Simulation summary

Task: estimate the r²SCAN result for Hf5NbC5 (space group C2/m).
Answer: Fermi-level DOS including spin-orbit effects 0.26 per eV per atom and cohesive energy including spin-orbit coupling 7.70 eV atom⁻¹

Q: What does r²SCAN give for W2C (space group Pbcn)?
A: The Fermi-level DOS including spin-orbit effects is 0.44 per eV per atom and the cohesive energy including spin-orbit coupling is 7.59 eV atom⁻¹.
Experimentally, W2C (hexagonal) has a cohesive energy of 8.44 eV per atom (atomization energy from thermochemical data at 298 K).

Task: estimate the r²SCAN result for CaNi9Sn2 (space group P4/mbm).
Answer: Fermi-level DOS including spin-orbit effects 0.69 per eV per atom

Task: estimate the r²SCAN result for AgAuZn5 (space group Imma).
Answer: Fermi-level DOS including spin-orbit effects 0.23 per eV per atom